Task: estimate the hybrid DFT (HSE06) result for NbNi2Al (#123).
Answer: bulk elastic modulus 192 GPa